First-principles data

Compound	Symmetry	Method	Shear modulus [GPa]	Young modulus [GPa]
rhombohedral MgCaS₂	R3̄m	r2SCAN+rVV10	47	115
orthorhombic HfPbS₃	Pnma	r2SCAN+rVV10	25	61